{"compound": "MgCN₂", "space_group": "P6₃/mmc", "system": "at a pressure of 3 GPa", "method": "DFT (LDA)", "volume per atom [Å³ per atom]": 10.2}